r2SCAN+D3(BJ) run on trigonal Ti2ZrS6 (space group P-3m1, No. 164) finished: lattice parameter a = 3.502 Å, cell parameter along the c axis = 17.17 Å
DFT-PBEsol run on trigonal ordered ZnS0.75Se0.25 (space group P3m1, No. 156) finished: lattice parameter a = 3.835 Å, cell parameter along the c axis = 12.57 Å
DFT-PBE run on zincblende GaP finished: lattice parameter a = 5.504 Å, volumetric mass density = 4.012 g cm⁻³, average nearest-neighbour interatomic distance = 2.383 Å, average distance from Ga to its 4 nearest neighbors = 2.383 Å [observed: a = 5.45 Å (zincblende, table headed low temperature), density 4.14 g/cm³ (zincblende, 300 K)]
DFT-PBE run on trigonal HfNbCrN3 (space group P3m1, No. 156) finished: lattice parameter a = 3.168 Å, cell parameter along the c axis = 7.323 Å
PBE+D3(BJ) run on trigonal ZrSe2 (space group P-3m1, No. 164), Lu-on-Zr substitution, under +0.75% of biaxial strain in the (0001) plane, 25% Lu finished: lattice parameter a = 3.768 Å, cell parameter along the c axis = 5.983 Å, doped-site bond distance d_avg, averaged over the 6 nearest neighbours = 2.753 Å, ΔV/V (per-atom volumes) = -0.576 %
DFT-PBE run on rhombohedral WTi3C4 (space group R-3m, No. 166), Mg-on-Ti substitution (site 2 of 2), 1 in 12 finished: lattice parameter a = 3.074 Å, cell parameter along the c axis = 30.25 Å, doped-site bond distance d_avg, averaged over the 6 nearest neighbours = 2.240 Å, ΔV/V (per-atom volumes) = 0.721 %
PBE+D3(BJ) run on WMoS4 (space group P-6m2), Nb substituting for Mo, under +3% of biaxial strain in the (0001) plane, 1 in 4 finished: lattice parameter a = 3.245 Å, cell parameter along the c axis = 11.90 Å, doped-site bond distance d_avg, averaged over the 6 nearest neighbours = 2.447 Å, ΔV/V (per-atom volumes) = -0.763 %
rVV10 run on BiSbTe3 (space group R3m) finished: lattice parameter a = 4.439 Å, cell parameter along the c axis = 31.16 Å
DFT-PBEsol run on Mg2ScTa (space group Pmm2) finished: lattice parameter a = 2.901 Å, unit-cell edge length b = 5.275 Å, cell parameter along the c axis = 5.258 Å
PBE+D3(BJ) run on WMoTe4 (space group Cm) finished: lattice parameter a = 13.86 Å, unit-cell edge length b = 3.508 Å, cell parameter along the c axis = 6.077 Å, volumetric mass density = 8.977 g cm⁻³, average nearest-neighbour interatomic distance = 2.718 Å, angle between the a and c axes of the conventional cell = 98.42 °
DFT-PBEsol run on beta-PtI2 finished: lattice parameter a = 6.717 Å, unit-cell edge length b = 8.495 Å, cell parameter along the c axis = 6.854 Å, volumetric mass density = 7.888 g cm⁻³, average nearest-neighbour interatomic distance = 2.595 Å, angle between the a and c axes of the conventional cell = 104.9 ° [observed: density 7.65 g/cm³]
DFT-PBEsol run on tetragonal SrLaAlO4 (space group I4mm, No. 107), Br-on-O substitution (site 2 of 3), 1 in 20 finished: lattice parameter a = 3.770 Å, cell parameter along the c axis = 12.84 Å, mean distance between the dopant and the closest atom = 2.541 Å, ΔV/V (per-atom volumes) = 4.132 %